Computed values

Compound & Symmetry & Case & Method & Remark & Result \\
\hline
copper(I) tetracyanoborate & P$\bar{4}$3m & Zn$_\text{C}$, 1 out of 16 & DFT (LDA) & - & theoretical energy of the lowest unoccupied state relative to the highest occupied state 0.928 eV \\
InAl3As3Sb & C2 & neutral As vacancy (next to 2 Al and 2 In), 48-atom cell & hybrid DFT (HSE06) & - & theoretical energy of the lowest unoccupied state relative to the highest occupied state 0.000 eV \\
Mo$_3$InS$_3$ & P6$_3$/m & In$_\text{i}$[0], cell size N$_{atoms}$ = 28 & PBE0-1/3 & doubtful & theoretical energy of the lowest unoccupied state relative to the highest occupied state 0.000 eV; total spin magnetic moment of the cell 0.000 μB; largest atomic spin magnetic moment 0.151 μB \\
MnCd7As16 & C2 & far pair & vdW-DF2 & doubtful: the moment doesn't fit the electron count, so bands are partly filled on this k-mesh & theoretical energy of the lowest unoccupied state relative to the highest occupied state 0.000 eV \\
RbAg$_3$Se$_2$ & C2/m & - & DFT (LDA) & - & theoretical energy of the lowest unoccupied state relative to the highest occupied state 0.000 eV \\
ordered Ga$_{0.25}$Al$_{0.75}$N & I$\bar{4}$2m & C$_\text{N}$, 1 out of 20 & DD-RSH-CAM & - & theoretical energy of the lowest unoccupied state relative to the highest occupied state 2.456 eV; total spin magnetic moment of the cell 1 μB; largest atomic spin magnetic moment 0.467 μB \\
Pb$_3$Sn$_2$S$_5$ & Immm & H$_\text{i}$[0], cell size N$_{atoms}$ = 30 & DFT (PBEsol) & - & theoretical energy of the lowest unoccupied state relative to the highest occupied state 0.000 eV \\
In4AlPAs4 & I-4m2 & - & vdW-DF2 & - & theoretical energy of the lowest unoccupied state relative to the highest occupied state 0.000 eV \\
Pb$_4$AsSbBr$_2$ & P2/m & Te$_\text{Br}$ (site 2 of 2), 1 out of 8 & DFT (PBEsol) & - & theoretical energy of the lowest unoccupied state relative to the highest occupied state 0.000 eV \\
HfTi$_2$O$_6$ & Cm & V$_\text{Ti}$[0] (site 1 of 2), cell size N$_{atoms}$ = 36 & DD-RSH-CAM & - & theoretical energy of the lowest unoccupied state relative to the highest occupied state 2.808 eV; total spin magnetic moment of the cell 4 μB; largest atomic spin magnetic moment 0.860 μB \\
La3CrAlS7 & P63 & Cl substituting for S (site 1 of 3), 1 in 14 & hybrid DFT (HSE06) & doubtful: the run may have ended in a false, metastable or unconverged electronic or spin state & theoretical energy of the lowest unoccupied state relative to the highest occupied state 0.000 eV \\
ScIn2Ga3N6 & P3m1 & Ge substituting for N (next to 3 Ga and 1 Sc), 1 in 24 & hybrid DFT (HSE06) & - & theoretical energy of the lowest unoccupied state relative to the highest occupied state 0.000 eV \\
In4Al4As3Sb5 & Cm & neutral In interstitial, 32-atom cell & AM05 & - & theoretical energy of the lowest unoccupied state relative to the highest occupied state 0.000 eV \\
Mg2SiO4 & P-3m1 & Mo substituting for Si, 1 in 6 & hybrid DFT (HSE06) & - & theoretical energy of the lowest unoccupied state relative to the highest occupied state 2.916 eV; total spin magnetic moment of the cell 2 μB; largest atomic spin magnetic moment 1.081 μB \\
ordered GaSe$_{0.75}$S$_{0.25}$ & C2/m & Bi$_\text{S}$, 1 out of 4 & DFT (LDA) & - & theoretical energy of the lowest unoccupied state relative to the highest occupied state 0.000 eV \\
ordered In$_{0.125}$Ga$_{0.875}$Sb & Pmm2 & Si$_\text{Ga}$ (site 1 of 5), 1 out of 14 & DFT (LDA) & - & theoretical energy of the lowest unoccupied state relative to the highest occupied state 0.000 eV \\